- CsKAgSbCl6 in #216: r2SCAN ΔE_f -1.47 eV atom⁻¹
- sodium beryllium oxide (Na2Be2O3) in #14: PBEsol ΔE_f -2.16 eV atom⁻¹
- iron cobalt boride (FeCoB) in #46: PBEsol ΔE_f -0.34 eV atom⁻¹
- ordered LiGa0.5Al0.5O2 in #12: r2SCAN (remark: doubtful: it includes the strain energy of another functional's geometry) ΔE_f -2.60 eV atom⁻¹
- Sr2HfZrO6 in P4/mcc: r2SCAN ΔE_f -3.62 eV atom⁻¹
- ScGaN2 in C2/m: r2SCAN (remark: doubtful: it includes the strain energy of another functional's geometry) ΔE_f -1.16 eV atom⁻¹
- B2 BeNi: SevenNet-0 (machine-learned potential) ΔE_f -0.48 eV atom⁻¹
- GeSiO4 in C2221: PBE ΔE_f -2.17 eV atom⁻¹
- Hf2Zr3Si2N3 in #71: vdW-DF-C09 (remark: doubtful: it includes the strain energy of another functional's geometry) ΔE_f -1.26 eV atom⁻¹
- ordered Mg0.25Cd0.5Zn0.125Hg0.125Te in #44: PET-OMat-S (machine-learned potential) ΔE_f -0.52 eV atom⁻¹
- Bi4S4BrCl3 in Pm: PET-MAD-S 1.6+D3(BJ) (machine-learned potential) ΔE_f -0.86 eV atom⁻¹
- ordered MgSn0.5Si0.5N2 in #82: PET-MAD-S 1.6 (machine-learned potential) ΔE_f -0.91 eV atom⁻¹